When Ti2C (Fd-3m) is measured, a = 8.6 Å (ordered carbon vacancies, 33 at.% C). PBEsol predicts that cubic Ti₂C has a lattice parameter a of 8.550 Å, a density of 4.580 g/cm³, a mean NN distance of 2.090 Å and a minimum distance between any two atoms of 2.090 Å.
PBE gives the scandium tantalum indium carbide ScTaInC (space group P6̄m2) a lattice parameter a of 3.234 Å and a c-axis lattice parameter of 14.83 Å.